Simulation summary

Cu4Zn2SiGeS8 (Amm2) / LAK / calculated smallest valence-to-conduction band gap at the same k-point: 1.266 eV
AlBiO3 (C2/m), with the lattice vectors of ScBiO3 / mBJ / calculated smallest valence-to-conduction band gap at the same k-point: 4.568 eV